Simulation summary

Formula & Symmetry & Case & Method & q_Bader(Os) [e] & Local magnetic moment on Os [Bohr magnetons] & Relaxation volume ΔV_rel [Å3] & d_min(Os-Ir) [Å] \\
\hline
Ir & Fm-3m & Os on Ir's site & r²SCAN & 0.35 & 0 & -0.2 & 2.70 \\